Relaxed structures from a DFT study of the aqueous equilibrium [Cd(C2H8N2)(H2O)4]²⁺ ⇌ [Cd(C2H8N2)(OH)(H2O)3]⁺ + H⁺; ligand, in any protonation state: ethylenediamine

They can include metastable forms and fragments. Learned potentials proposed many of the starting structures.

A dissolved species (2 C, 1 Cd, 13 H, 2 N and 3 O atoms, charge +1, singlet), relaxed in B3LYP-D4 in a continuum of water:
21
pbc="F F F"
Cd -1.059 -0.729 0.114
N 0.851 -0.041 1.219
C 1.418 1.078 0.438
C 1.364 0.778 -1.058
N -0.029 0.565 -1.503
H 0.663 0.248 2.181
H 1.519 -0.814 1.272
H 2.46 1.285 0.728
H 0.824 1.979 0.658
H 1.932 -0.141 -1.272
H 1.841 1.604 -1.61
H -0.518 1.459 -1.592
H -0.053 0.127 -2.425
O -2.191 1.355 0.922
O -2.754 -1.957 0.393
O 0.164 -2.661 -0.875
H -3.456 -1.414 0.78
H -1.526 2.035 1.115
H 1.118 -2.487 -0.899
H -2.642 1.204 1.768
H 0.074 -3.474 -0.354

A dissolved species (2 C, 1 Cd, 11 H, 2 N and 2 O atoms, charge +1, singlet), relaxed in B3LYP-D4 in a continuum of water:
18
pbc="F F F"
Cd -0.072 0.568 1.317
N 0.359 -1.466 0.337
C -0.5 -1.565 -0.863
C -0.56 -0.23 -1.6
N -1.089 0.832 -0.718
H 0.195 -2.253 0.968
H 1.348 -1.504 0.075
H -1.511 -1.852 -0.532
H -0.137 -2.344 -1.552
H -1.177 -0.343 -2.506
H 0.452 0.067 -1.916
H -2.105 0.751 -0.625
H -0.904 1.758 -1.11
O -0.312 1.201 3.299
O 1.968 1.622 0.653
H -1.002 1.881 3.313
H 2.553 1.811 1.405
H 2.496 1.068 0.055

A dissolved species (2 C, 1 Cd, 9 H, 2 N and 1 O atoms, charge +1, singlet), relaxed in B3LYP-D4 in a continuum of water:
15
pbc="F F F"
Cd -1.111 0.692 1.089
N -0.935 -0.073 -1.042
C 0.506 -0.21 -1.345
C 1.252 -0.802 -0.152
N 1.066 0.039 1.051
H -1.394 0.553 -1.708
H -1.41 -0.977 -1.117
H 0.668 -0.847 -2.228
H 0.9 0.793 -1.572
H 2.319 -0.904 -0.403
H 0.858 -1.805 0.075
H 1.666 0.869 1.01
H 1.326 -0.468 1.899
O -2.425 1.525 2.44
H -3.285 1.616 2.002

A dissolved species (2 C, 1 Cd, 13 H, 2 N and 3 O atoms, charge +1, singlet), relaxed in B3LYP-D4 in a continuum of water:
21
pbc="F F F"
Cd -0.49 0.762 -0.626
N -0.006 0.151 1.546
C -0.269 -1.294 1.702
C 0.224 -2.07 0.484
N -0.441 -1.594 -0.743
H -0.542 0.696 2.223
H 0.981 0.357 1.724
H 0.213 -1.695 2.609
H -1.356 -1.429 1.813
H 1.308 -1.918 0.362
H 0.055 -3.146 0.651
H 0.05 -1.92 -1.576
H -1.394 -1.962 -0.802
O -1.962 1.788 -1.771
O 0.407 3.016 -0.055
O 1.661 0.724 -1.695
H -2.551 1.13 -2.167
H -0.323 3.651 0.025
H 0.847 3.037 0.809
H 1.9 1.593 -2.056
H 1.687 0.122 -2.456

A dissolved species with 12 outer waters (2 C, 1 Cd, 37 H, 2 N and 15 O atoms, charge +1, singlet), relaxed in B3LYP-D4 in a continuum of water:
57
pbc="F F F"
Cd 0.06 -0.442 -0.518
N -0.831 -1.387 1.394
C -1.193 -2.785 1.113
C -0.122 -3.467 0.261
N 0.079 -2.738 -1.003
H -1.642 -0.837 1.691
H -0.123 -1.324 2.13
H -1.336 -3.364 2.041
H -2.151 -2.785 0.571
H 0.834 -3.476 0.807
H -0.417 -4.515 0.087
H 0.93 -3.045 -1.476
H -0.705 -2.903 -1.642
O -1.116 0.684 -1.966
O 0.954 1.241 0.953
O 2.233 -0.274 -1.448
H -2.039 0.478 -1.729
H 0.175 1.773 1.25
H 1.298 0.719 1.726
H 2.427 0.688 -1.513
H 2.187 -0.639 -2.374
O -3.635 -0.403 -0.963
H -3.478 -0.022 -0.062
H -4.496 -0.058 -1.242
O 2.259 2.475 -1.062
H 3.037 3.011 -0.849
H 1.911 2.143 -0.198
O 3.263 -1.738 0.658
H 3.004 -1.212 -0.133
H 4.228 -1.668 0.705
O 1.874 -1.394 -3.858
H 2.347 -0.996 -4.604
H 0.915 -1.183 -4.011
O -0.768 -0.825 -4.027
H -0.904 -0.159 -3.261
H -1.076 -0.38 -4.831
O -1.3 2.724 1.168
H -1.389 3.539 1.714
H -1.104 3.016 0.24
O -3.061 0.676 1.482
H -3.824 0.984 1.993
H -2.474 1.469 1.375
O -2.616 -2.466 -2.651
H -2.958 -1.8 -2.019
H -2.012 -1.953 -3.23
O -1.612 4.948 2.789
H -0.882 5.051 3.42
H -1.629 5.787 2.301
O 1.922 -0.505 2.749
H 2.46 -0.981 2.072
H 2.557 -0.201 3.434
O -0.574 3.198 -1.427
H -0.807 2.248 -1.68
H 0.401 3.185 -1.375
O 3.697 0.361 4.722
H 3.87 1.315 4.686
H 3.353 0.212 5.618

A dissolved species with 12 outer waters (2 C, 1 Cd, 35 H, 2 N and 14 O atoms, charge +1, singlet), relaxed in B3LYP-D4 in a continuum of water:
54
pbc="F F F"
Cd -0.273 0.212 -0.288
N 0.105 -2.012 -0.76
C -0.72 -2.329 -1.941
C -0.64 -1.212 -2.982
N -1.082 0.084 -2.425
H -0.145 -2.599 0.038
H 1.098 -2.151 -0.97
H -1.761 -2.456 -1.607
H -0.404 -3.274 -2.412
H -1.246 -1.495 -3.858
H 0.4 -1.1 -3.32
H -2.107 0.126 -2.403
H -0.748 0.854 -3.007
O -0.132 1.422 1.457
O 1.961 0.729 -1.064
H -0.883 2.046 1.488
H 2.57 1.192 -0.431
H 2.401 -0.123 -1.308
O 1.51 1.608 -3.619
H 1.692 1.423 -2.665
H 1.982 2.431 -3.815
O -4.034 -0.588 -1.819
H -4.766 0.035 -1.702
H -3.593 -0.631 -0.938
O 1.938 2.103 2.84
H 1.834 3.02 3.14
H 1.104 1.896 2.29
O 1.452 0.372 4.944
H 2.171 -0.275 4.992
H 1.72 1.001 4.228
O -1.304 -2.635 1.946
H -1.031 -1.891 2.543
H -1.816 -3.237 2.506
O 2.95 -1.65 -1.991
H 3.876 -1.86 -1.8
H 2.932 -1.388 -2.946
O -2.581 -0.642 0.511
H -2.269 -1.48 0.927
H -2.925 -0.125 1.272
O -3.229 0.647 2.916
H -3.963 0.377 3.487
H -2.407 0.268 3.311
O 3.596 2.027 0.676
H 3.077 2.064 1.52
H 4.392 1.516 0.887
O 2.687 -0.703 -4.556
H 2.297 0.175 -4.316
H 3.519 -0.497 -5.008
O -0.726 -0.353 3.329
H -0.029 -0.231 4.011
H -0.481 0.311 2.611
O -2.557 3.001 1.644
H -2.905 2.253 2.181
H -2.508 3.749 2.257

A dissolved species with 12 outer waters (2 C, 1 Cd, 39 H, 2 N and 16 O atoms, charge +1, singlet), relaxed in B3LYP-D4 in a continuum of water:
60
pbc="F F F"
Cd 0.555 -0.028 0.177
N 0.915 2.003 -0.911
C 2.361 2.15 -1.146
C 3.163 1.69 0.073
N 2.879 0.283 0.391
H 0.574 2.749 -0.301
H 0.385 2.077 -1.781
H 2.63 1.534 -2.018
H 2.631 3.193 -1.381
H 2.886 2.302 0.947
H 4.236 1.86 -0.122
H 3.211 0.023 1.325
H 3.339 -0.335 -0.283
O 0.145 -1.861 1.397
O -0.175 1.322 2.15
O 0.87 -1.312 -1.856
O -1.876 0.049 -0.191
H 0.889 -1.988 2.004
H -0.55 2.179 1.82
H -0.931 0.772 2.451
H 0.237 -1.031 -2.562
H 0.594 -2.214 -1.562
H -2.193 -0.245 0.694
H -2.275 -0.564 -0.856
O -3.559 -2.204 4.227
H -4.497 -2.236 3.978
H -3.559 -1.829 5.122
O -0.979 -0.428 -3.663
H -0.947 -0.804 -4.556
H -1.766 -0.841 -3.223
O -2.438 2.61 -1.003
H -1.961 2.631 -1.862
H -2.307 1.683 -0.689
O -2.379 -4.073 -1.507
H -1.485 -3.95 -1.091
H -2.945 -4.418 -0.8
O -1.994 -0.729 2.434
H -2.543 -1.247 3.063
H -1.208 -1.296 2.166
O 1.878 1.515 3.921
H 1.118 1.492 3.286
H 2.373 2.316 3.69
O -1.034 3.661 1.057
H -1.594 3.376 0.286
H -1.591 4.253 1.584
O 3.579 -1.254 -2.398
H 2.603 -1.256 -2.257
H 3.77 -0.372 -2.751
O 3.309 -0.739 3.254
H 2.834 0.078 3.548
H 4.156 -0.717 3.722
O 0.078 -3.555 -0.53
H 0.125 -2.956 0.304
H 0.7 -4.283 -0.387
O -2.931 -1.524 -2.151
H -2.801 -2.489 -1.934
H -3.874 -1.411 -2.344
O -1.18 2.321 -3.486
H -1.071 1.347 -3.607
H -0.382 2.721 -3.862

A dissolved species (2 C, 1 Cd, 16 H, 2 N and 4 O atoms, charge +2, singlet), relaxed in B3LYP-D4 in a continuum of water:
25
pbc="F F F"
Cd 0.011 -0.208 0.719
N -1.478 -0.168 -1.071
C -0.918 0.757 -2.077
C 0.588 0.556 -2.229
N 1.286 0.803 -0.951
H -2.414 0.127 -0.786
H -1.573 -1.108 -1.462
H -1.4 0.626 -3.06
H -1.121 1.786 -1.741
H 0.961 1.217 -3.028
H 0.794 -0.483 -2.531
H 2.242 0.444 -0.982
H 1.358 1.807 -0.77
O -1.312 -1.267 2.371
O -0.904 1.808 1.667
O 0.797 -2.437 0.275
O 1.607 -0.049 2.46
H -1.649 -2.131 2.084
H 1.055 -2.526 -0.657
H -0.237 2.316 2.158
H 1.493 -0.744 3.128
H 2.523 -0.144 2.15
H 1.604 -2.644 0.775
H -1.212 2.411 0.971
H -2.103 -0.748 2.588

A dissolved species (2 C, 1 Cd, 14 H, 2 N and 3 O atoms, charge +2, singlet), relaxed in B3LYP-D4 in a continuum of water:
22
pbc="F F F"
Cd -0.109 0.49 -0.634
N -0.604 -1.618 0.192
C 0.366 -1.894 1.271
C 0.576 -0.658 2.144
N 1.068 0.48 1.338
H -1.561 -1.629 0.554
H -0.558 -2.335 -0.535
H 0.034 -2.731 1.906
H 1.319 -2.184 0.802
H -0.38 -0.359 2.601
H 1.277 -0.905 2.957
H 0.965 1.36 1.847
H 2.066 0.374 1.137
O 0.656 -0.189 -2.711
O -2.243 1.32 -1.009
O 0.614 2.61 -1.348
H 0.602 0.513 -3.381
H -2.693 0.857 -1.735
H 1.358 2.949 -0.823
H -2.826 1.208 -0.239
H -0.085 3.278 -1.252
H 0.16 -0.937 -3.082

A dissolved species (2 C, 1 Cd, 18 H, 2 N and 5 O atoms, charge +2, singlet), relaxed in B3LYP-D4 in a continuum of water:
28
pbc="F F F"
Cd -0.568 -0.106 0.882
N 2.197 0.812 -1.585
C 1.632 -0.504 -1.933
C 0.169 -0.425 -2.35
N -0.698 0.278 -1.376
H 2.006 1.496 -2.323
H 3.215 0.744 -1.522
H 1.735 -1.159 -1.054
H 2.18 -0.986 -2.761
H -0.212 -1.449 -2.469
H 0.091 0.074 -3.332
H -1.676 0.137 -1.644
H -0.546 1.287 -1.446
O -0.529 -0.295 3.232
O 0.423 -2.257 0.929
O -2.628 -1.278 1.069
O -1.845 1.879 1.36
O 1.432 1.106 0.962
H 0.362 -0.485 3.569
H -0.784 0.541 3.657
H 0.101 -2.785 1.678
H 1.386 -2.218 1.044
H -3.255 -1.05 0.364
H -3.09 -1.066 1.896
H -1.404 2.68 1.034
H -2.708 1.871 0.915
H 1.274 2.029 1.217
H 1.741 1.131 -0.015

A dissolved species (2 C, 1 Cd, 12 H, 2 N and 2 O atoms, charge +2, singlet), relaxed in B3LYP-D4 in a continuum of water:
19
pbc="F F F"
Cd -0.86 0.593 -0.047
N 0.199 -0.691 1.494
C 1.58 -0.884 0.995
C 1.588 -1.136 -0.511
N 0.97 -0.006 -1.243
H 0.202 -0.263 2.423
H -0.282 -1.59 1.588
H 2.069 -1.728 1.505
H 2.151 0.029 1.224
H 2.625 -1.301 -0.844
H 1.008 -2.043 -0.742
H 1.621 0.782 -1.308
H 0.737 -0.274 -2.202
O -1.412 2.727 0.426
O -2.954 0.085 -0.739
H -2.222 3.02 -0.026
H -3.242 -0.805 -0.474
H -3.052 0.11 -1.706
H -0.73 3.377 0.187

A dissolved species (2 C, 1 Cd, 16 H, 2 N and 4 O atoms, charge +2, singlet), relaxed in B3LYP-D4 in a continuum of water:
25
pbc="F F F"
Cd 0.008 -0.199 0.709
N -1.484 -0.161 -1.08
C -0.925 0.762 -2.088
C 0.581 0.559 -2.241
N 1.28 0.808 -0.963
H -2.419 0.135 -0.794
H -1.582 -1.102 -1.471
H -1.407 0.629 -3.07
H -1.128 1.791 -1.753
H 0.954 1.218 -3.041
H 0.786 -0.481 -2.54
H 2.234 0.445 -0.993
H 1.355 1.813 -0.786
O -1.304 -1.258 2.369
O -0.922 1.809 1.649
O 0.788 -2.431 0.27
O 1.617 -0.053 2.441
H -1.622 -2.132 2.091
H 1.064 -2.523 -0.656
H -0.366 2.178 2.354
H 1.481 -0.734 3.12
H 2.525 -0.189 2.125
H 1.581 -2.646 0.788
H -0.987 2.516 0.986
H -2.107 -0.752 2.577

A dissolved species with 12 outer waters (2 C, 1 Cd, 40 H, 2 N and 16 O atoms, charge +2, singlet), relaxed in B3LYP-D4 in a continuum of water:
61
pbc="F F F"
Cd -0.434 0.243 -0.049
N -1.887 0.329 -1.875
C -1.374 1.367 -2.785
C 0.146 1.277 -2.931
N 0.831 1.397 -1.63
H -2.857 0.524 -1.6
H -1.887 -0.584 -2.335
H -1.829 1.291 -3.787
H -1.65 2.347 -2.369
H 0.483 2.054 -3.637
H 0.413 0.301 -3.362
H 1.785 1.027 -1.689
H 0.9 2.376 -1.344
O -1.947 -0.873 1.44
O -1.292 2.329 0.897
O 0.144 -2.006 -0.647
O 1.192 0.278 1.673
H -2.319 -1.602 0.884
H 0.673 -2.049 -1.486
H -0.62 2.6 1.563
H 0.864 -0.356 2.357
H 2.048 -0.106 1.357
H 0.693 -2.449 0.048
H -1.259 3.051 0.218
H -2.678 -0.236 1.622
O -0.003 -1.669 3.155
H -0.211 -1.704 4.1
H -0.844 -1.451 2.683
O 1.936 -5.79 1.561
H 1.103 -6.282 1.642
H 2.46 -6.074 2.326
O -4.731 0.939 -0.896
H -5.232 0.109 -0.91
H -4.442 1.042 0.039
O 3.367 -1.106 0.803
H 2.872 -1.94 1.014
H 4.168 -1.12 1.347
O 3.397 -0.254 -1.795
H 3.486 -0.579 -0.866
H 4.301 -0.175 -2.134
O 1.645 -2.021 -2.902
H 2.358 -1.411 -2.585
H 2.085 -2.872 -3.05
O -3.643 1.248 1.632
H -2.842 1.805 1.456
H -4.078 1.622 2.412
O -2.455 -2.811 -0.399
H -2.526 -3.73 -0.1
H -1.498 -2.675 -0.605
O 1.61 -3.068 1.381
H 1.071 -2.741 2.134
H 1.704 -4.044 1.487
O 0.992 2.878 2.337
H 1.208 1.918 2.219
H 1.176 3.093 3.264
O 1.669 4.436 0.164
H 2.344 3.976 -0.358
H 1.53 3.873 0.962
O -0.874 4.368 -0.86
H -1.309 5.202 -0.629
H 0.064 4.474 -0.561

A dissolved species with 12 outer waters (2 C, 1 Cd, 42 H, 2 N and 17 O atoms, charge +2, singlet), relaxed in B3LYP-D4 in a continuum of water:
64
pbc="F F F"
Cd -0.182 0.11 -0.383
N -1.396 0.643 -2.326
C -1.214 -0.486 -3.257
C -1.362 -1.822 -2.53
N -0.361 -1.961 -1.455
H -1.07 1.519 -2.738
H -2.385 0.773 -2.104
H -1.936 -0.451 -4.09
H -0.204 -0.41 -3.69
H -2.362 -1.882 -2.073
H -1.283 -2.64 -3.264
H -0.619 -2.712 -0.814
H 0.551 -2.203 -1.848
O 1.863 0.631 -1.494
O -2.217 -0.268 0.808
O 1.331 -0.504 1.331
O -0.801 -3.802 2.168
O -0.108 2.309 0.466
H 2.203 -0.137 -2.009
H 1.932 1.435 -2.052
H -2.831 0.446 0.505
H -2.149 -0.131 1.785
H 1.936 -1.191 0.943
H 1.87 0.31 1.472
H -1.57 -3.488 1.635
H -0.498 -3.019 2.679
H -0.252 2.936 -0.293
H -0.807 2.501 1.139
O 2.7 -1.789 -2.468
H 2.862 -2.102 -1.544
H 3.542 -1.903 -2.933
O -1.966 0.213 3.5
H -1.197 -0.396 3.653
H -2.687 -0.115 4.058
O 2.123 3.157 -2.556
H 2.78 3.377 -1.843
H 2.54 3.401 -3.396
O -3.651 1.972 0.191
H -3.231 2.398 0.972
H -4.6 1.967 0.384
O 2.789 -2.472 0.187
H 2.212 -3.28 0.297
H 3.631 -2.687 0.615
O 3.795 3.497 -0.447
H 3.339 3.009 0.281
H 3.895 4.403 -0.118
O -2.879 -2.908 0.583
H -3.756 -3.05 0.971
H -2.733 -1.931 0.623
O 0.109 -1.504 3.511
H 0.641 -1.118 2.766
H 0.722 -1.61 4.254
O -2.045 2.696 2.336
H -2.004 1.884 2.894
H -2.009 3.451 2.942
O 1.101 -4.536 0.403
H 1.49 -5.359 0.733
H 0.405 -4.287 1.072
O 2.385 2.062 1.471
H 2.464 2.443 2.359
H 1.468 2.288 1.164
O -0.384 3.838 -1.731
H -0.445 4.794 -1.587
H 0.517 3.69 -2.112

A dissolved species (2 C, 1 Cd, 13 H, 2 N and 3 O atoms, charge +1, singlet), relaxed in B3LYP-D4 in a continuum of water:
21
pbc="F F F"
Cd 0.66 0.378 -1.051
N -1.174 -0.845 -0.351
C -1.388 -0.516 1.074
C -0.061 -0.465 1.826
N 0.832 0.56 1.248
H -0.985 -1.844 -0.462
H -2.011 -0.642 -0.9
H -1.88 0.468 1.123
H -2.053 -1.248 1.561
H 0.446 -1.439 1.749
H -0.257 -0.273 2.893
H 0.543 1.496 1.545
H 1.791 0.434 1.577
O 2.121 -1.627 -0.81
O 1.675 0.899 -2.829
O -0.772 2.434 -1.01
H 1.747 -2.231 -0.148
H 2.175 -2.154 -1.623
H 1.298 1.727 -3.16
H -1.505 2.306 -0.386
H -1.202 2.582 -1.867

A dissolved species (2 C, 1 Cd, 11 H, 2 N and 2 O atoms, charge +1, singlet), relaxed in B3LYP-D4 in a continuum of water:
18
pbc="F F F"
Cd 0.164 1.443 -0.005
N -0.386 -0.216 -1.498
C 0.402 -1.414 -1.135
C 0.472 -1.58 0.381
N 1.089 -0.392 1.009
H -1.389 -0.409 -1.422
H -0.216 0.052 -2.469
H 1.417 -1.286 -1.542
H -0.027 -2.325 -1.58
H -0.543 -1.69 0.792
H 1.034 -2.496 0.619
H 0.922 -0.384 2.017
H 2.104 -0.402 0.881
O -1.822 1.3 1.335
O 0.474 3.502 -0.206
H -2.448 2.024 1.165
H 1.078 3.784 0.497
H -2.325 0.488 1.16

A dissolved species (2 C, 1 Cd, 17 H, 2 N and 5 O atoms, charge +1, singlet), relaxed in B3LYP-D4 in a continuum of water:
27
pbc="F F F"
Cd 0.354 -1.015 0.811
N -1.253 0.75 -2.261
C -1.602 1.339 -0.959
C -0.403 1.979 -0.275
N 0.723 1.04 -0.06
H -2.103 0.448 -2.742
H -0.822 1.453 -2.868
H -2.385 2.114 -1.046
H -2.011 0.538 -0.32
H -0.054 2.842 -0.868
H -0.721 2.362 0.705
H 1.202 0.865 -0.947
H 1.421 1.49 0.538
O 2.461 -1.825 -0.314
O -1.202 -0.044 2.503
O -0.469 -2.885 1.396
O 0.075 -1.544 -1.721
O 1.939 -0.654 2.644
H 1.964 -1.81 -1.155
H -0.407 -0.699 -2.016
H -1.331 0.912 2.406
H -0.162 -3.556 0.77
H 1.541 -0.091 3.327
H 3.144 -1.143 -0.41
H 2.727 -0.168 2.351
H -2.089 -0.423 2.4
H -0.539 -2.273 -1.89

A dissolved species with 12 outer waters (2 C, 1 Cd, 37 H, 2 N and 15 O atoms, charge +1, singlet), relaxed in B3LYP-D4 in a continuum of water:
57
pbc="F F F"
Cd 1.011 0.214 0.748
N -0.953 -0.728 -0.002
C -1.96 -0.553 1.063
C -1.353 -0.721 2.454
N -0.264 0.253 2.676
H -0.8 -1.721 -0.203
H -1.283 -0.306 -0.871
H -2.382 0.456 0.968
H -2.788 -1.272 0.949
H -0.933 -1.733 2.562
H -2.151 -0.608 3.206
H -0.656 1.191 2.802
H 0.26 0.023 3.521
O 1.787 -1.98 1.442
O 2.918 0.721 -0.097
O 0.167 2.481 0.242
H 2.583 -1.886 2.021
H 2.094 -2.443 0.629
H 2.922 1.68 -0.274
H -0.478 2.726 0.949
H -0.371 2.435 -0.586
O -1.822 2.93 2.087
H -2.521 2.85 1.388
H -1.916 3.827 2.441
O -0.3 -3.494 -1.123
H 0.688 -3.44 -1.114
H -0.513 -4.436 -1.049
O -2.668 0.172 -2.784
H -3.372 0.044 -2.114
H -2.227 -0.702 -2.918
O 2.394 -3.08 -1.008
H 3.062 -3.764 -1.166
H 2.685 -2.273 -1.521
O -1.298 -2.149 -3.29
H -0.958 -2.679 -2.527
H -1.759 -2.786 -3.857
O -1.444 2.395 -1.947
H -1.323 2.994 -2.698
H -1.816 1.548 -2.317
O 3.957 -1.549 3.056
H 4.543 -2.314 3.157
H 4.444 -0.923 2.455
O 2.594 3.646 -0.25
H 1.669 3.352 -0.072
H 2.562 4.059 -1.125
O 3.101 -0.798 -2.209
H 3.025 -0.152 -1.43
H 2.437 -0.507 -2.851
O -3.504 2.727 -0.064
H -3.973 1.88 -0.215
H -2.801 2.726 -0.752
O 5.063 0.165 1.287
H 4.236 0.415 0.755
H 5.367 0.991 1.69
O -4.685 0.252 -0.81
H -5.588 0.292 -1.163
H -4.71 -0.448 -0.139

A dissolved species with 12 outer waters (2 C, 1 Cd, 39 H, 2 N and 16 O atoms, charge +1, singlet), relaxed in B3LYP-D4 in a continuum of water:
60
pbc="F F F"
Cd 0.008 0.73 0.145
N -1.633 0.7 1.801
C -1.066 1.341 3.001
C 0.352 0.836 3.265
N 1.239 1.114 2.122
H -1.903 -0.265 2.003
H -2.476 1.183 1.487
H -1.048 2.428 2.827
H -1.686 1.157 3.894
H 0.328 -0.254 3.418
H 0.728 1.291 4.196
H 1.568 2.082 2.135
H 2.06 0.508 2.149
O 0.321 -1.663 0.351
O 1.364 0.821 -1.605
O -0.383 3.177 -0.227
H -0.533 -2.17 0.346
H 0.78 -1.872 -0.497
H 2.173 1.257 -1.276
H -1.271 3.452 0.12
H -0.439 3.19 -1.205
O -1.835 0.566 -1.512
H -1.468 1.128 -2.229
H -1.963 -0.341 -1.89
O 1.95 3.963 0.924
H 1.079 3.787 0.489
H 2.146 4.895 0.751
O -4.075 1.708 -0.448
H -4.503 1.053 0.124
H -3.296 1.24 -0.843
O 4.116 -2.014 -0.347
H 3.633 -1.983 0.515
H 4.561 -2.875 -0.358
O -0.254 2.36 -2.899
H 0.489 1.782 -2.506
H 0.013 2.604 -3.797
O -0.072 -3.438 -2.871
H 0.663 -2.857 -2.556
H -0.181 -4.117 -2.172
O -2.832 3.808 0.772
H -3.355 3.051 0.403
H -2.799 3.65 1.728
O 1.841 -1.716 -1.949
H 2.688 -1.894 -1.484
H 1.698 -0.711 -1.874
O 2.564 -1.761 1.92
H 1.682 -1.808 1.478
H 2.578 -2.498 2.548
O -2.262 -1.962 -2.365
H -1.467 -2.495 -2.649
H -2.949 -2.117 -3.03
O -2.014 -3.038 0.198
H -1.624 -3.904 -0.05
H -2.294 -2.657 -0.664
O 3.63 2.155 -0.316
H 3.914 1.531 0.369
H 3.074 2.818 0.161
O -0.615 -5.281 -0.771
H 0.135 -5.577 -0.231
H -1.08 -6.095 -1.019
